First-principles data

GaN, vacancy–Li defect pair (V_N–Li_Ga), charge 0, spin 1/2, about Cs symmetry, nucleus: Ga with 4 N at 1.93 to 1.98 Å, 6.21 Å from the atom with the most spin / DFT-HSE06 (remark: this charge is never the stable one; rough, as it's sensitive to the k-mesh; the isotropic part lacks core polarization) / smallest-magnitude principal value of the ⁶⁹Ga hyperfine tensor 16.2 MHz / intermediate-magnitude principal value of the ⁶⁹Ga hyperfine tensor 16.4 MHz / largest-magnitude principal value of the ⁶⁹Ga hyperfine tensor 19.9 MHz